## Cl at the Σ5 (310)[001] symmetric tilt grain boundary in fcc Ir, one solute atom per 0.94 nm²
RPBE results
remark: only its sign in r2SCAN was checked against measurements
ΔW_sep per solute atom (Rice-Wang), as-cleaved solute site, negative for embrittlement: -3.85 eV